{"formula": "Os₃Mg/a-Al₂O₃ interface", "xc": "r²SCAN with HSE06 band edges", "remark": "a learned potential made the glass; doubtful", "φBp [eV]": 4.861}
{"formula": "Os(0001) on top of CuAlO₂(01−12)", "xc": "r²SCAN+rVV10 with HSE06 band edges", "φBn [eV]": 1.98}
{"formula": "In0.25Al0.75Sb/GaAs0.0625Sb0.9375 on GaSb(001)", "xc": "HSE06 with spin–orbit coupling", "conduction band offset (GaAs₀.₀₆₂₅Sb₀.₉₃₇₅ relative to In₀.₂₅Al₀.₇₅Sb) [eV]": -0.533, "valence band offset (In₀.₂₅Al₀.₇₅Sb relative to GaAs₀.₀₆₂₅Sb₀.₉₃₇₅) [eV]": -0.229, "calculated energy gap of In₀.₂₅Al₀.₇₅Sb [eV]": 1.262, "calculated energy gap of GaAs₀.₀₆₂₅Sb₀.₉₃₇₅ [eV]": 0.500}
{"formula": "a-Al₀.₆Zn₀.₄O₁.₃ on a 4H-SiC substrate", "xc": "r²SCAN with hybrid band edges", "remark": "a learned potential made the glass", "hole tunneling barrier [eV]": 2.607}
{"formula": "InBr(010)/GaSb(110) interface", "xc": "r²SCAN+rVV10", "interface separation energy [J m-2]": 0.38, "shortest distance across the interface [Å]": 2.60, "interface dipole (ID) [eV]": -0.57}
{"formula": "YbIn(100)/Mn₃Ga(001) interface", "xc": "r²SCAN+rVV10", "interface separation energy [J m-2]": 2.61, "shortest distance across the interface [Å]": 2.81, "contact potential difference [eV]": -0.10}
{"formula": "Fddd RuAl2(001) on Cmce KO(111)", "xc": "r²SCAN+rVV10", "interface separation energy [J m-2]": 0.46, "shortest distance across the interface [Å]": 3.20, "interface dipole (ID) [eV]": 2.51}
{"formula": "tetragonal YSi₂(103)/Sr₂Si(010) interface", "xc": "r²SCAN+rVV10", "shortest distance across the interface [Å]": 2.35, "interface dipole (ID) [eV]": 2.02}
{"formula": "S in place of Ge or Si at the interface of C49-TiSi2(010) on Si0.5Ge0.5(001)", "case": "1.62×10¹⁴ per cm²", "xc": "HSE06", "remark": "a nearly equal site gives another shift; a lone dopant may differ; an idealized interface; the same calculation in r2SCAN failed its lab check", "energy for Ge-site substitution in the Si₀.₅Ge₀.₅ interior with respect to the main interfacial site [eV]": 3.23, "energy on the Si site in the third Si₀.₅Ge₀.₅ atomic layer relative to the main interface site [eV]": 1.91, "energy difference between the substitutional Si site in the first atomic layer of C49-TiSi₂ and the main interface site (former minus latter) [eV]": 0.00, "energy difference between X_Si in bulk C49-TiSi₂ and the impurity at the main interface site (bulk minus interface) [eV]": 2.61}
{"formula": "monolayer MoSe2 on NbS2", "xc": "r²SCAN+rVV10 with HSE06 band edges", "remark": "this method failed a lab check: a barrier's change between two contacts, against spectra", "φBn [eV]": 1.754, "φBp [eV]": 0.051}
{"formula": "Y_Co at the 7-fold CoSi₂(001)/Si(001) interface", "case": "1.69×10¹⁴/cm²", "xc": "r2SCAN", "remark": "another sort of site lies lower; a lone dopant may differ; an idealized interface; this method failed its lab check", "n-type Schottky barrier height [eV]": 0.14, "valence-band Schottky barrier [eV]": 0.63}
{"formula": "P63/mmc Zn(0001) on P42/mnm TiO2(101)", "xc": "r²SCAN+rVV10", "shortest distance across the interface [Å]": 2.05, "interface dipole (ID) [eV]": -0.26}
{"formula": "InP–In₀.₅₆₂₅Al₀.₀₆₂₅Ga₀.₃₇₅As heterointerface on a (110) InP substrate", "xc": "HSE06 with spin–orbit coupling", "conduction band offset (In₀.₅₆₂₅Al₀.₀₆₂₅Ga₀.₃₇₅As relative to InP) [eV]": -0.257, "valence band offset (InP relative to In₀.₅₆₂₅Al₀.₀₆₂₅Ga₀.₃₇₅As) [eV]": -0.429, "calculated energy gap of InP [eV]": 1.384, "calculated energy gap of In₀.₅₆₂₅Al₀.₀₆₂₅Ga₀.₃₇₅As [eV]": 0.698}
{"formula": "Pd(001) on ZrO2(210) (polar orthorhombic hafnia structure)", "xc": "r²SCAN+rVV10", "interfacial spacing d [Å]": 1.95}
{"formula": "SnSb₂Te₄/InSe vdW heterojunction", "xc": "r²SCAN+rVV10", "binding energy per unit area [meV Å⁻²]": 13.10, "vdW gap width [Å]": 3.559, "interfacial dipole shift [eV]": -0.051}
{"formula": "Cu(001) on top of YVO₄(100)", "xc": "r²SCAN+rVV10", "remark": "this method failed a lab check: a work of adhesion's change between two substrates", "work of interfacial separation per unit area [J m-2]": 0.83, "work of adhesion Wad (at most 2γ_metal) [J m-2]": 0.83, "contact angle θ [degrees]": 126}
{"formula": "Sn(100) on LiCl(110) (rock salt structure)", "xc": "r²SCAN+rVV10 with HSE06 band edges", "φBn [eV]": 4.06}
{"formula": "Ti₅Si₃(10-10)/Mg₃P₂O₈(011) interface", "xc": "r²SCAN+rVV10", "shortest distance across the interface [Å]": 2.05, "interface dipole (ID) [eV]": 0.02}
{"formula": "In₀.₈₁₂₅Al₀.₁₈₇₅As₀.₀₆₂₅P₀.₉₃₇₅–InP heterointerface on a (001) InP substrate", "xc": "HSE06 with spin–orbit coupling", "conduction band offset (InP relative to In₀.₈₁₂₅Al₀.₁₈₇₅As₀.₀₆₂₅P₀.₉₃₇₅) [eV]": -0.221, "valence band offset (In₀.₈₁₂₅Al₀.₁₈₇₅As₀.₀₆₂₅P₀.₉₃₇₅ relative to InP) [eV]": -0.024, "calculated energy gap of In₀.₈₁₂₅Al₀.₁₈₇₅As₀.₀₆₂₅P₀.₉₃₇₅ [eV]": 1.630, "calculated energy gap of InP [eV]": 1.384}
{"formula": "AuBr(001) deposited on CrN(100)", "xc": "r²SCAN+rVV10 with HSE06 band edges", "valence band offset (AuBr relative to CrN) [eV]": -0.76, "conduction band offset (AuBr relative to CrN) [eV]": 0.13}
{"formula": "Au₂O₃(100)/GaSe(0001) (P6₃/mmc) interface", "xc": "r²SCAN+rVV10", "interface separation energy [J m-2]": 0.45, "shortest distance across the interface [Å]": 2.52, "interface dipole (ID) [eV]": 1.33}
{"formula": "Hf(0001) on CaO(001) (rock salt structure)", "xc": "r²SCAN+rVV10 with HSE06 band edges", "φBn [eV]": 1.31}
{"formula": "oxygen interstitial defect at the interface formed by GaAs on the (001) face of germanium", "case": "1.55×10¹⁴/cm²", "xc": "r2SCAN", "remark": "a nearly equal site gives another shift", "E_seg (from bulk Ge) [eV]": -0.10, "E_seg (relative to bulk GaAs) [eV]": -0.56, "energy to move the dopant from the germanium interior to the GaAs interior [eV]": 0.46, "change in the band offsets of GaAs relative to Ge [eV]": 0.07}
{"formula": "PdSn on a N-terminated diamond(110) substrate", "xc": "r²SCAN with HSE06 band edges", "remark": "this method failed its lab check", "φBn [eV]": 1.66, "φBp [eV]": 3.64}